Calculated properties

Q: What does r2SCAN give for a Ga atom (bonded to 4 O; 2.57 Å from the defect) at interstitial H (charge -1; as a hydroxyl; nearest metals Ga at 2.6 Å, Ga at 2.6 Å, Ga at 2.8 Å, Ga at 3.4 Å and Zn at 3.4 Å) in a-InGaZnO (In:Ga:Zn = 2:3:1) (remark: such values missed their lab check; a learned potential made the glass; it may ionize in a larger cell; metals trap two of the electrons, and in HSE06 such forms are almost never as stable as charge +1)?
A: The quadrupole coupling C_Q of ⁷¹Ga is -12.1 MHz and the field-gradient asymmetry η is 0.56.

Task: estimate the r2SCAN on HSE06 geometries result for Al on Zr's site next to W on Hf's site in HfZrO4 [Pc] (polar orthorhombic phase, Hf and Zr in alternate (001) planes, charge 0, spin 1/2, about C1 symmetry, nucleus: O with 1 W at 2.06 Å, 2 Zr at 2.12 to 2.24 Å, 1 Hf at 2.35 Å and 1 O at 2.37 Å, 2.06 Å from the atom with the most spin) (remark: in a test radical the isotropic part was over 25% off the all-electron value).
Answer: isotropic ¹⁷O hyperfine coupling a -4.10 MHz and axial ¹⁷O hyperfine coupling b (A∥ = a + 2b) -5.78 MHz